Simulation summary

When a Pt$_{\mathrm{Si}}$[0] center in orthorhombic Ti$_{5}$Pt$_{5}$Ge$_{3}$Si$_{2}$ (No. 44) (periodic cell with 30 atoms) is calculated with vdW-DF2 (remark: doubtful: the moment doesn't fit the electron count, so bands are partly filled on this k-mesh), the total spin magnetic moment of the cell is 0.953 μ_B and the largest local magnetic moment (spin contribution) is 0.175 μ_B.
When the (110) surface of Y2PtIn (P4/mmm) (10.0 Å film) is calculated with optB88-vdW, the DOS within ~0.2 eV of E$_{F}$ is 0.693 states/eV per atom.
When a Pd$_{\mathrm{Ni}}$ center (next to 6 Al and 6 Ni) in orthorhombic Ni$_{5}$Al$_{3}$ (No. 65) (1-in-20 replacement) is calculated with DFT (r2SCAN), the DOS within ~0.4 eV of E$_{F}$ is 0.433 states/eV per atom.
We ran DFT-PBEsol on a Ge$_{\mathrm{Si}}$ center (5-fold site) in tetragonal Ca$_{2}$Pd$_{4}$SnSi$_{3}$ (No. 115) (1-in-12 replacement) and found that its energy of substitution is 0.23 eV.